Computed values

## c-Si, Ag_Si, charge +1, spin 1, about Cs symmetry, nucleus: Si with 4 Si at 2.35 to 2.36 Å, 5.84 Å from the atom with the most spin, mean of 4 alike
PBEsol on HSE06 geometries results
remark: the ground state is unsure
N↑ − N↓ in the atom's Voronoi cell: 0.016 electrons

## 4H-SiC [P63mc], vanadium (V, which isn't a vacancy) on Si's site next to interstitial H, 4H polytype, charge 0, spin 1, on the quasi-cubic site of Si, about Cs symmetry, nucleus: Si with 4 C at 1.84 to 1.90 Å, 3.15 Å from the atom with the most spin, mean of 2 alike
PBEsol on HSE06 geometries results
N↑ − N↓ in the atom's Voronoi cell: 0.009 electrons

## quartz-type GeO₂, Y_Ge, charge 0, spin 1/2, about C1 symmetry, nucleus: Y with 6 O at 2.04 to 3.05 Å, part of the defect, 2.48 Å from the atom with the most spin
HSE06 results
remark: a lower, rearranged state exists
N↑ − N↓ in the atom's Voronoi cell: -0.007 electrons
site-projected net spin of s character (PAW sphere): -0.001 electrons
local p-channel spin population (PAW-sphere projection): -0.003 electrons
d-projected spin magnetization within the atom's PAW sphere: -0.008 electrons

## HfO₂ [No. 29], Ti_Hf–Si_Hf, charge +1, spin 1/2, about C1 symmetry, nucleus: Si with 6 O at 1.77 to 1.86 Å, part of the defect, 1.83 Å from the atom with the most spin
HSE06 results
remark: a lower, rearranged state exists; the electron may be partly the host's own
N↑ − N↓ in the atom's Voronoi cell: -0.013 electrons
site-projected net spin of s character (PAW sphere): -0.003 electrons
local p-channel spin population (PAW-sphere projection): -0.007 electrons
d-projected spin magnetization within the atom's PAW sphere: -0.003 electrons

## diamond-cubic Ge, S_Ge–B_Ge, at the measured lattice, charge 0, spin 1/2, about Cs symmetry, nucleus: Ge with 4 Ge at 2.44 to 2.45 Å, 3.94 Å from the atom with the most spin, mean of 2 alike
PBEsol on HSE06 geometries results
N↑ − N↓ in the atom's Voronoi cell: 0.020 electrons

## HfO₄Si [No. 141], Cu_Hf, charge -2, spin 1/2, about C2v symmetry, nucleus: O with 1 Si at 1.61 Å, 1 Cu at 2.11 Å and 1 Hf at 2.17 Å, 2.11 Å from the atom with the most spin, mean of 2 alike
r²SCAN on HSE06 geometries results
N↑ − N↓ in the atom's Voronoi cell: 0.037 electrons

## rutile O₂Ti [No. 136], Co_Ti, charge +1, spin 1, about C1 symmetry, nucleus: Co with 6 O at 1.81 to 1.92 Å, part of the defect, 1.81 Å from the atom with the most spin
PBEsol on HSE06 geometries results
remark: this charge is never the stable one
N↑ − N↓ in the atom's Voronoi cell: 0.857 electrons

## zinc-blende AsGa, Ga_As–B_Ga, charge +1, spin 1/2, about Cs symmetry, nucleus: Ga with 4 As at 2.45 to 2.47 Å, 6.24 Å from the atom with the most spin, mean of 2 alike
HSE06 results
remark: probably depends on the cell's size
N↑ − N↓ in the atom's Voronoi cell: 0.018 electrons
site-projected net spin of s character (PAW sphere): 0.001 electrons
local p-channel spin population (PAW-sphere projection): 0.013 electrons
d-projected spin magnetization within the atom's PAW sphere: 0.003 electrons